DFT results

We ran HSE03 on WPt3S8 (No. 164) and found that its calculated band gap is 0.0 eV. When ZrTiPbN2 (Cmcm) is calculated with r²SCAN, the density of states within about 0.2 eV of the Fermi level is 0.255 states/eV per atom.